Within PBEsol ΔSCF on r2SCAN+rVV10 geometries, a Cl atom (bonded to Si) of intact adsorbed SiCl2 on (111) surface of iridium with 25% of its fcc hollows occupied by oxygen in a 2×2 superstructure (adsorbate coverage of 0.98 per nm²) (remark: its lab check passed, but had no case like this; a bond of the surface opens) is found to have a core-level Cl 2p3/2 binding energy (from the Fermi level, calibrated to one measured line) of 198.81 eV. Within r2SCAN ΔSCF on r2SCAN+rVV10 geometries, a Cl atom (bonded to Ti; one of 3 alike) of intact adsorbed TiCl4 on unpassivated germanium (100) in the p(2×2) tilted-dimer structure (adsorbate coverage of 0.78 per nm²) (remark: its lab check passed, but had no case like this) is found to have a core-level Cl 2p3/2 binding energy (from the vacuum level of the adsorbate-free surface, calibrated to one measured line) of 203.05 eV.